Simulation summary

W3TaS3Se5 [P3m1] was studied in GFN1-xTB (tight binding), where its DOS within ~0.4 eV of E_F equals 0.337 states/eV per atom.
Re2Mo2S3Te5 [P3m1] (external pressure of 1.5 GPa) was studied in DFT-HSE06, where its DOS within ~0.4 eV of E_F equals 0.231 states/eV per atom, its spin polarization around the Fermi energy equals 43.32 % and its maximum site-projected spin moment equals 0.779 μ_B.
Ga3B4N6As [R3m] was studied in DFT-r2SCAN, where its DOS within ~0.4 eV of E_F equals 0.034 states/eV per atom.
Within DFT-PBEsol, Zn3TlFeO6 [R3m] is found to have a DOS within ~0.4 eV of E_F of 0.293 states/eV per atom, a spin polarization around the Fermi energy of -56.51 % and a maximum site-projected spin moment of 2.418 μ_B.